Calculated properties

| Formula | Symmetry | Case | Method | r2SCAN energy change on adsorption of H2 without dissociation [eV] |
|---|---|---|---|---|
| (001)-oriented monoclinic Nb5Se2S2 surface | No. 12 | - | r2SCAN meta-GGA | -0.32 |
| Li2ZnGeO4 | Pc | (010) surface | r2SCAN meta-GGA | -0.15 |
| (10-1)-oriented monoclinic PdIrO4 surface | No. 10 | - | r2SCAN meta-GGA | -0.09 |
| GaAl3O6 | R-3 | (0001) surface | r2SCAN meta-GGA | -0.18 |
| (11-21)-oriented hexagonal Zr2TaB6 surface | No. 191 | - | r2SCAN meta-GGA | -0.41 |
| (110)-oriented L21 Co2NbGa surface | - | - | r2SCAN meta-GGA | -0.43 |
| (010)-oriented orthorhombic Y3GaO surface | No. 63 | - | r2SCAN meta-GGA | -0.26 |
| YAgTeS | P21 | (001) surface | r2SCAN meta-GGA | -0.18 |
| (112)-oriented CrVO4-III surface | - | - | r2SCAN meta-GGA | -0.21 |
| (01-15)-oriented rhombohedral Nd2Ga2Se surface | No. 166 | - | r2SCAN meta-GGA | -0.17 |
| (01-111)-oriented rhombohedral Bi8S3 surface | No. 166 | - | r2SCAN meta-GGA | -0.06 |
| (0001)-oriented trigonal CdMnTeO6 surface | No. 149 | - | r2SCAN meta-GGA | -0.17 |